CsGaS2-mC16, neutral cesium interstitial (Cs(i)), 32-atom cell | PBE+D3 | calculated largest spacing between adjacent energy levels near the Fermi level: 1.851 eV | calculated energy separation between the highest filled and lowest empty states: 0.309 eV
cubic GaP, (110) face, 9.7 Å film | HSE06@PBE | calculated band gap E_g: 1.68 eV; vs observed: bulk GaP (F-43m): band gap 2.26 eV (approximate)
L12 Ag3In, cadmium on the indium site (Cd(In)), 1 in 8 | DFT-LDA (remark: doubtful: it includes the strain energy of another functional's geometry) | substitution energy E_sub: -0.15 eV
HfO2 (space group P42/nmc) | WC (remark: doubtful: it includes the strain energy of another functional's geometry) | formation enthalpy: -3.53 eV per atom; vs observed: HfO2 (monoclinic, P21/c): formation enthalpy -1144.7 kJ/mol (298 K)
NbC (space group P6_3/mmc, no. 194), (10-10) face, 8.0 Å film | MACE-MPA-0 (machine-learned potential) | surface formation energy: 2.32 J/m^2; vs observed: NbC (Fm-3m): mean surface energy 2.35 J/m²
Co3PdSi4 (space group R3), neutral Pd-on-Si antisite (next to 6 Co, 1 Pd and 6 Si), 32-atom cell, from the pure elements | r²SCAN (remark: doubtful: it includes the strain energy of another functional's geometry) | formation energy: 0.54 eV
ThGeTe (space group I4/mmm), P substituting for Te, 1 in 10 | r²SCAN | DOS near E_F (about ±0.4 eV): 0.250 states/eV per atom
trigonal Te (space group P3_121, no. 152), selenium on a lattice site (Se(Te)), 1 in 27 | rev-vdW-DF2 | substitution energy E_sub: 0.03 eV
ferroelectric LiTaO3 (space group R3c, no. 161), (11-20) face, 10.3 Å film | GGA-PBEsol | mean nearest-neighbour distance: 1.896 Å | vertical distance between the film's topmost and bottommost nuclei: 9.688 Å | smallest interatomic separation: 1.795 Å
C15 CaAl2 (space group Fd-3m), Pb substituting for Al, 1 in 16 | r²SCAN | DOS near E_F (about ±0.4 eV): 0.444 states/eV per atom
InBNP (space group P3m1, no. 156), tin on the phosphorus site (Sn(P)), 25% Sn | GGA-PBEsol | lattice constant a: 3.379 Å | unit cell dimension c: 5.831 Å | average distance from the dopant site to its 3 nearest neighbors: 2.281 Å | volume change per atom: 5.531 %
Na2CdSnS4 (space group I-42m, no. 121), (001) face, 16.4 Å film | GGA-PBEsol | ionization potential (IP): 6.21 eV